DFT results

r2SCAN predicts that Zr6NbIn5 (space group Cmmm, orthorhombic) has a reflectivity for light of wavelength 450 nm of 51 %, a reflectivity for light of wavelength 550 nm of 53 %, a reflectivity for light of wavelength 633 nm of 52 % and a reflectivity for light of wavelength 650 nm of 53 %.
r2SCAN predicts that SrGeF6 (space group R-3, rhombohedral) has a C11 of 25.3 GPa, a C12 of -4.7 GPa, a C13 of 9.2 GPa, a C33 of 39.8 GPa, a C44 of 25.6 GPa and a C14 of -11.3 GPa.
r2SCAN gives ScCu2Zn9 (space group I41/amd, tetragonal) a calculated band gap of 0.00 eV.
r²SCAN+U predicts that LaMn2O5 (space group Pbam) has a bulk modulus B_0 of 160 GPa.
r2SCAN gives YMg2Zn9 (space group R-3m, rhombohedral) a bulk modulus B_0 of 83 GPa.
r2SCAN predicts that Fe14ZnSi (space group P4/mmm, tetragonal) has a minimum Fe–Fe interatomic distance of 2.46 angstrom, a closest Fe–Si contact distance of 2.48 angstrom and a closest Fe–Zn contact distance of 2.50 angstrom.
r2SCAN predicts that Pd4InBi (space group C2/m, monoclinic) has a Pd 4d partial density of states at the Fermi level per eV per Pd atom of 0.27, an In 5s partial density of states at the Fermi level per eV per In atom of 0.16, an In 5p partial density of states at the Fermi level per eV per In atom of 0.31, a Bi 6s partial density of states at the Fermi level per eV per Bi atom of 0.081 and a Bi 6p partial density of states at the Fermi level per eV per Bi atom of 0.47.
r²SCAN+rVV10 predicts that BSeCl (space group C2/m, monoclinic) has a V/N of 23.9 Å^3/atom.
r2SCAN predicts that Ca3Cu2Zn9 (space group Immm, orthorhombic) has a Cu 3d orbital occupancy per atom of 9.8, an occupied Cu 3d band center relative to the Fermi level of -3.08 eV, a Zn 3d orbital occupancy per atom of 10 and an occupied Zn 3d band center relative to the Fermi level of -7.47 eV.
r²SCAN+rVV10 gives C6H4O2N2 (space group P-1, triclinic) an energy offset between the first and second valence bands of 0.09 eV.
r2SCAN predicts that Sr6In5Ga (space group Cmmm, orthorhombic) has a L* (CIELAB colour) of 79, a CIELAB red-green coordinate a* of 9, a CIELAB b* of -6 and a CIELAB chroma C* of 10.
r2SCAN predicts that BaPt2InGa (space group P4/nmm, tetragonal) has a product of resistivity and electron mean free path along the least favourable axis of 30.1 ×10⁻¹⁶ Ω m².
r²SCAN + spin-orbit coupling gives C38H30Ge2O2Pt (space group P-1, triclinic) a valence-band spin splitting of 0.00 meV, a valence-band spin-splitting coefficient α of 0.00 eV Å, a spin splitting Δ_CB of 0.00 meV and a conduction-band spin-splitting coefficient α of 0.00 eV Å.
r2SCAN gives HfRhZn2 (space group Pmmn) a mean Bader basin volume V_Bader of Hf of 13.4 Å³, a mean Bader basin volume V_Bader of Rh of 19.7 Å³ and a mean Bader basin volume V_Bader of Zn of 14.2 Å³.
r2SCAN predicts that Sc2ZnIn3 (space group Fmmm, orthorhombic) has a closest Zn–In contact distance of 2.62 angstrom and a closest Sc–In contact distance of 3.14 angstrom.
r2SCAN gives Y4SnC2Bi (space group P-6m2) (remark: metallic, and in good metals electrons carry most of the heat) a B/G of 1.71, a longitudinal wave speed c_L of 4.81 km s⁻¹, a transverse wave speed c_T of 2.76 km s⁻¹, an average sound velocity of 3.06 km s⁻¹, a characteristic Debye temperature Θ of 322 K and a theoretical minimum κ_L of 0.72 W/(m K).
r²SCAN+rVV10 predicts that LaInSb2 (space group P4/mmm) has a volume-normalised absorption cross-section of a small spherical particle in water over 400–700 nm of 19 μm²/μm³ and a volume-normalised absorption cross-section of a small spherical particle in water over 700–1350 nm of 2.9 μm²/μm³.
r2SCAN predicts that Hf2CoAl3 (space group P63/mmc) has a Hf local moment of 0.19 Bohr magnetons and a Co local moment of 1.20 Bohr magnetons.
r²SCAN+rVV10 predicts that BaAgScTe2Se (space group Cmcm, orthorhombic) has an electron effective mass along the a axis of 0.35 m₀, a m_e* along b of 1.0 m₀ and a c-axis electron effective mass of 1.3 m₀.
r²SCAN+rVV10 predicts that Na5P3O10·6H2O (space group P-1, triclinic) has a closest H–O contact distance of 0.96 angstrom, a closest P–O contact distance of 1.50 angstrom and a closest Na–O contact distance of 2.29 angstrom.
HSE06 gives β-Zn2P2O7 (space group C2/m, monoclinic) a calculated band gap of 5.94 eV.
HSE06 predicts that BaMg2P2 (space group Fddd, orthorhombic) has a calculated smallest direct band-gap energy E_g,dir of 1.63 eV and a calculated SOC-corrected band gap of 1.58 eV.
r2SCAN predicts that Ba2Pt2Ag (space group Immm, orthorhombic) has a density of states at the Fermi level with spin-orbit coupling of 0.35 per eV per atom.
r2SCAN predicts that Cu3NiTi8S16 (space group R3m, rhombohedral) has a Cu 3d partial density of states at the Fermi level per eV per Cu atom of 0.088, a Ni 3d partial density of states at the Fermi level per eV per Ni atom of 0.64, a Ti 3d partial density of states at the Fermi level per eV per Ti atom of 1.30 and a S 3p partial density of states at the Fermi level per eV per S atom of 0.11.